{"formula": "Cu2ZnAsS4", "sg": "I-42m", "xc": "PET-OMAD-S (machine-learned potential)", "volume [Å³/atom]": 18.8}
{"formula": "RhCu", "sg": "Pm-3m", "xc": "PBEsol", "volume [Å³/atom]": 12.6}
{"formula": "Sr2Cu2Ag", "sg": "Immm", "xc": "r2SCAN", "electron-phonon resistivity at 300 K [uOhm cm]": 27.8}
{"formula": "LiNa2CuO2", "sg": "I4/mmm", "xc": "r2SCANh", "calculated band gap Eg [eV]": 3.03}
{"formula": "Hf2TaC2", "sg": "R-3m", "xc": "PBEsol", "direction-averaged Drude plasma frequency [eV]": 3.671, "Drude ħω_p (ab-plane component) [eV]": 3.606, "unscreened plasma frequency along c [eV]": 3.797, "mean ρ0 × λ over crystal directions [10⁻¹⁶ Ω m²]": 12.74, "in-plane ρ0 × λ (⊥ c) [10⁻¹⁶ Ω m²]": 12.28, "c-axis resistivity–mean free path product [10⁻¹⁶ Ω m²]": 13.77}
{"formula": "Ag2InSnSb2", "sg": "R3m", "case": "-2.25% uniaxial strain along [0001]", "xc": "HSE06", "volume [Å³/atom]": 25.7}
{"formula": "ScZr2NbO8", "sg": "I-4", "xc": "PBEsol", "total (electronic + ionic) dielectric constant": 47.8}
{"formula": "K4CdN2", "sg": "R-3m", "xc": "PET-OMAD-S (machine-learned potential)", "polycrystalline shear modulus in the Voigt-Reuss-Hill approximation [GPa]": 10.24, "VRH-averaged elastic modulus E [GPa]": 26.84, "C11 [GPa]": 35.84, "C12 [GPa]": 15.96, "C13 [GPa]": 11.96, "C33 [GPa]": 66.84}
{"formula": "lithium sodium sulfate", "sg": "I-4", "xc": "LDA", "E_form [eV/atom]": -2.21}
{"formula": "CaZrPbO5", "sg": "P-1", "case": "-1.2% uniaxial strain along [100]", "xc": "PBEsol", "total (electronic + ionic) dielectric constant": 33.2}
{"formula": "ordered In0.6Al0.4Sb0.2As0.8", "sg": "R3m", "xc": "PET-MAD-S 1.6 (machine-learned potential)", "volume [Å³/atom]": 27.3}
{"formula": "Ga3BP4", "sg": "P-4m2", "case": "+0.75% biaxial strain in the (001) plane", "xc": "rSCAN", "E_strain [meV per atom]": 1.213, "⟨σ∥⟩ (tension positive) [GPa]": 1.469}
{"formula": "WPtAl2", "sg": "P4/mmm", "xc": "PBEsol", "C13 [GPa]": 178.9, "C33 [GPa]": 269.0, "C44 [GPa]": 125.4, "direction-averaged Drude plasma frequency [eV]": 6.441, "Drude ħω_p (ab-plane component) [eV]": 6.090, "unscreened plasma frequency along c [eV]": 7.091}
{"formula": "K4InIBr4", "sg": "I4/m", "xc": "PBEsol", "electron effective mass m* [m_0]": 0.34}
{"formula": "ordered W0.5Mo0.5Se2", "sg": "Cm", "case": "at 4 GPa", "xc": "HSE06+D3", "d_max from W to its first coordination shell [Å]": 2.500, "volumetric change [%]": -7.701}
{"formula": "PdCuAl2", "sg": "P4/mmm", "xc": "r2SCAN", "average DOS within approximately ±0.2 eV of the Fermi level [states/eV per atom]": 0.189, "Fermi velocity averaged over the Fermi surface [10⁵ m/s]": 11.95, "direction-averaged Drude plasma frequency [eV]": 7.338, "Drude ħω_p (ab-plane component) [eV]": 7.415, "unscreened plasma frequency along c [eV]": 7.182, "mean ρ0 × λ over crystal directions [10⁻¹⁶ Ω m²]": 10.98}
{"formula": "TlHBr", "sg": "Immm", "xc": "HSE06", "remark": "doubtful: it includes the strain energy of another functional's geometry", "E_form [eV/atom]": -0.62}
{"formula": "CsBaCl3", "sg": "P4/mbm", "xc": "BEEF-vdW", "electron effective mass m* [m_0]": 0.47}
{"formula": "ordered Cs0.5K1.5AuP", "sg": "Pm", "xc": "LDA", "remark": "doubtful: it includes the strain energy of another functional's geometry", "E_form [eV/atom]": -0.49}
{"formula": "Mn3FeNi2", "sg": "P4/mmm", "case": "+3% biaxial strain in the (110) plane, other dimensions held", "xc": "PBEsol", "net magnetic moment μ [μB/atom]": 2.03}
{"formula": "Co2ZnGe2", "sg": "P-3m1", "xc": "TM", "average DOS within approximately ±0.2 eV of the Fermi level [states/eV per atom]": 0.622}
{"formula": "Y3CuSnS7", "sg": "P6_3", "xc": "r2SCAN", "total (electronic + ionic) dielectric constant": 15.4}
{"formula": "Ni3PtN", "sg": "Pm-3m", "xc": "MACE-MPA-0 (machine-learned potential)", "remark": "without LO-TO splitting", "maximum zone-center phonon frequency (no LO-TO splitting) [cm⁻¹]": 439}
{"formula": "K3Cu3P2", "sg": "R-3m", "case": "at 2 GPa", "xc": "PET-OMat-S+D3(BJ) (machine-learned potential)", "remark": "without LO-TO splitting", "maximum zone-center phonon frequency (no LO-TO splitting) [cm⁻¹]": 393}
{"formula": "Ba2Rh2Ga", "sg": "R-3m", "xc": "HSE06", "volume [Å³/atom]": 33.2}
{"formula": "HfPb2GeO8", "sg": "Cmm2", "xc": "HSE06", "calculated smallest valence-to-conduction band gap at the same k-point [eV]": 1.776}
{"formula": "Bi2STeBr2", "sg": "P3m1", "case": "on the lattice of Bi2STeCl2", "xc": "rVV10", "lowest optical phonon frequency at Γ (imaginary shown as negative) [cm⁻¹]": 28.65}
{"formula": "Ru2CuAl9", "sg": "P-3m1", "xc": "HSE06", "volume [Å³/atom]": 14.3}
{"formula": "Sn5Se6", "sg": "C2/m", "xc": "MACE-MPA-0 (machine-learned potential)", "E_form [eV/atom]": -0.41}
{"formula": "YTlSe2", "sg": "P6_3/mmc", "case": "+1% biaxial strain in the (0001) plane", "xc": "PBEsol", "lowest optical phonon frequency at Γ (imaginary shown as negative) [cm⁻¹]": 35.49, "⟨ε∞⟩": 8.486, "directionally averaged long-wavelength refractive index": 2.913, "birefringence Δn (ne − no)": 0.139}
{"formula": "CsTlCu2Br3Cl", "sg": "P1", "xc": "PBEsol", "volume [Å³/atom]": 32.7}
{"formula": "Ga2AlB2N5", "sg": "R3m", "xc": "HSE06", "volume [Å³/atom]": 8.9}